{"formula": "HfPt4Se9Te", "sg": "P3m1, #156", "xc": "r2SCAN+D3(BJ)-ATM", "density of states within about 0.4 eV of the Fermi level [states/eV per atom]": 0.205}
{"formula": "Ge2NbSi4W2", "sg": "Fmm2, #42", "xc": "r2SCAN+rVV10", "density of states within about 0.4 eV of the Fermi level [states/eV per atom]": 0.217}
{"formula": "Ca2Cu4Ga3Si", "sg": "P-4m2, #115", "xc": "WC", "density of states within about 0.4 eV of the Fermi level [states/eV per atom]": 0.403}
{"formula": "Al2AsSb", "sg": "Cm, #8", "case": "substitutional P impurity at the Sb site (site 2 of 3), on 1 of 8 sublattice sites", "xc": "DFT-PBEsol", "density of states within about 0.4 eV of the Fermi level [states/eV per atom]": 0.301}